Q: What does DFT (r2SCAN) give for B8 AlP?
A: The atomic volume is 16.0 A^3/atom.

Q: What does AM05 give for V₃Cr₃Ge₂ (space group No. 25)?
A: The electronic density of states near the Fermi level (within about 0.2 eV) is 0.486 states/eV per atom.

Task: estimate the r2SCAN-L result for RhCu₂ (space group No. 63).
Answer: electronic density of states near the Fermi level (within about 0.2 eV) 1.101 states/eV per atom

Q: What does DFT-PBEsol give for Nb₂VSiGe₅ (space group No. 5)?
A: The B_0 is 160 GPa.

Q: What does rev-vdW-DF2 give for GeP (space group No. 36) (lattice fixed to that of SiP)?
A: The effective mass of electrons is 0.35 m_e.

Q: What does DFT-PBEsol give for In6P4AsSb (space group P3m1) (remark: doubtful: it includes the strain energy of another functional's geometry)?
A: The E_form is -0.15 eV/atom.

Q: What does HSE06+D3(BJ) give for Ti₃VS₃Se₅ (space group No. 156) (uniaxial strain ε = +1.5% along [1-100])?
A: The maximum spin magnetic moment on a single atom is 1.264 Bohr magnetons.

Task: estimate the DFT (r2SCAN) result for Sn2Mg3S4Se (space group R3m).
Answer: E_form -1.01 eV/atom

Q: What does SCAN+rVV10 give for CrCoF₆ (space group No. 148) (remark: doubtful: the run may have ended in a false, metastable or unconverged electronic or spin state)?
A: The electronic density of states near the Fermi level (within about 0.2 eV) is 0.644 states/eV per atom and the spin polarization P close to the Fermi level is -100 %.

Q: What does r2SCAN0 give for CO₂ (space group No. 136) (under 1.5 GPa)?
A: The computed band-gap energy is 9.60 eV.

Task: estimate the DFT (r2SCAN) result for Mg₃LiAg₂ (space group No. 123).
Answer: E_form -0.18 eV/atom

Task: estimate the DFT-PBEsol result for Sc4Au3Cu (space group P4/mmm) (+1.5% biaxial strain in the (001) plane, other dimensions held).
Answer: electronic density of states near the Fermi level (within about 0.2 eV) 0.768 states/eV per atom and half-trace of the in-plane stress tensor (compression negative) 3.469 GPa

Q: What does DFT (r2SCAN) give for Zr₂NiSbP (space group No. 194)?
A: The atomic volume is 18.4 A^3/atom.

Task: estimate the MACE-MPA-0 (machine-learned potential) result for Pd₄In₃ (space group No. 139).
Answer: E_form -0.41 eV/atom

Task: estimate the DFT (r2SCAN) result for tetragonal perovskite KNbO₃ (remark: doubtful).
Answer: directionally averaged hole effective mass (harmonic mean) 1.494 m_e

Task: estimate the TPSSh result for YSc₄GaN₆ (space group No. 156).
Answer: atomic volume 11.6 A^3/atom

Task: estimate the Hartree-Fock result for YbFCl (space group No. 129).
Answer: R at 589 nm 4.257 %, 589 nm refractive index 1.520, optical extinction coefficient at a wavelength of 589 nm 0.000, 193 nm refractive index 1.558 and optical extinction coefficient at a wavelength of 193 nm 0.000

Task: estimate the HSE06+D3 result for C₈H₄N₂ (space group No. 14) (under 0.5 GPa).
Answer: computed band-gap energy 4.24 eV

Q: What does DFT (r2SCAN) give for ScHfAu₄Si₂ (space group No. 38)?
A: The unit-cell parameter a is 6.985 Å, the length of lattice vector b is 4.027 Å, the lattice constant c is 9.916 Å, the crystallographic density D_x is 12.71 g/cm³, the ⟨d_NN⟩ is 2.606 Å and the shortest center-to-vertex distance in the Si coordination polyhedron is 2.533 Å.

Q: What does TM give for χ-WCo₃ (ferromagnetic configuration)?
A: The total magnetic moment per atom is 0.24 Bohr magnetons per atom.

Q: What does DFT-PBEsol give for CdSnZn₂Te₄ (space group No. 82) ((001) in-plane biaxial strain of +1.5%, no out-of-plane cell relaxation)?
A: The strain energy per atom is 3.726 meV atom⁻¹ and the half-trace of the in-plane stress tensor (compression negative) is 1.254 GPa.

Task: estimate the HISS result for Ca₇Sb₃O₂ (space group No. 139) (remark: without LO-TO splitting).
Answer: highest optical phonon frequency at Γ 344 1/cm

Task: estimate the vdW-DF3-opt1 result for PbGeS₃ (space group No. 162) (remark: doubtful: it includes the strain energy of another functional's geometry).
Answer: E_form -0.37 eV/atom

Q: What does evGW@r2SCAN give for Pb₃MgSe₄ (space group No. 139)?
A: The optical absorption threshold at 10 per micron is 2.038 eV, the R at 589 nm is 43.21 %, the 589 nm refractive index is 4.761, the optical extinction coefficient at a wavelength of 589 nm is 0.589, the 193 nm refractive index is 1.224 and the optical extinction coefficient at a wavelength of 193 nm is 1.585.